r²SCAN+rVV10 predicts that LiCuPa<sub>2</sub>Se<sub>6</sub> (space group P1) has a nearest neighbours (Cu–Se) of 2.34 Å, a nearest neighbours (Li–Se) of 2.60 Å and a nearest neighbours (Pa–Se) of 2.73 Å.
r2SCAN gives Ba2Mo2N5 (space group C2/m) a nearest neighbours (Mo–N) of 1.76 Å and a nearest neighbours (Ba–N) of 2.64 Å.
r2SCAN predicts that HfRhPtIn (space group F-43m) has a nearest neighbours (Hf–Pt) of 2.82 Å, a nearest neighbours (Hf–Rh) of 2.82 Å and a nearest neighbours (Rh–In) of 2.82 Å.
r2SCAN gives Ni<sub>2</sub>Ir (space group I4/mmm) a nearest neighbours (Ni–Ni) of 2.50 Å and a nearest neighbours (Ni–Ir) of 2.58 Å.